First-principles data

With PBEsol, we obtain for an isolated Ag adatom on the bare InP(110) surface (remark: the same calculation in r2SCAN+rVV10 missed its lab check on metal adatoms) an adatom binding energy relative to the free atom (negative = bound) of -1.955 eV.
With r2SCAN+rVV10, we obtain for Zn-substituted polar orthorhombic ZrO$_2$ with Zn on 3.12% of cation sites and 1.56% of the O sites vacant to compensate it (film orientation (111), biaxial strain +2%, one Zr$_{31}$ZnO$_{63}$ SQS, switching path: uniform, via tetragonal) (remark: not checked against measurements) a switching barrier E$_b$ of 16.0 meV per formula unit, a reaction energy of polarization switching, E$_{final}$ − E$_{initial}$, without dopant rearrangement of 5.6 meV per formula unit, a P$_s$ along c (ΔP/2) of 42.6 μC/cm² and an out-of-plane spontaneous polarisation of 24.3 μC/cm².
With transition-state theory on HSE06-D3(BJ)//r2SCAN+rVV10, we obtain for the etch step *Ga + *NH2 + HI(g) → *Ga-I + NH3(g) (HI turning NH2 into NH3) on GaN(0001) with 75% of the surface Ga atoms terminated by NH$_2$ and 25% by NH$_3$ (1.05 nm² slab cell) (remark: not checked against measurements; a higher saddle may lie on the way; the polar slab has an unscreened field; the saddle covers only a later part of the step; the saddle may be that of another motion) a log10 of the reaction rate per free site (s⁻¹) from the gas at 1 Torr and 25 °C of 0.7, a log10 of the reaction rate per free site (s⁻¹) from the gas at 1 Torr and 250 °C of 0.8, a log10 of the reaction rate per free site (s⁻¹) from the gas at 1 Torr and 600 °C of 0.9, a log10 of the barrier-crossing rate constant in s⁻¹ from the initial state, 25 °C of -7.6, a log10 of the barrier-crossing rate constant in s⁻¹ from the initial state, 250 °C of 0.8 and a log10 of the barrier-crossing rate constant in s⁻¹ from the initial state, 600 °C of 5.2.
With HSE06 on r2SCAN geometries, we obtain for an O atom (bonded to 4 Ga; 3.88 Å from the defect) at interstitial H (charge -1; as H on metal; nearest metals Ga at 1.7 Å, Ga at 1.9 Å, In at 3.3 Å, Ga at 3.4 Å and Ga at 3.4 Å) in amorphous indium gallium oxide with an atomic In:Ga ratio of 1:2 (remark: such values missed their lab check; a learned potential made the glass; usually not the lowest form at this charge) a C_Q(¹⁷O) of 2.94 MHz.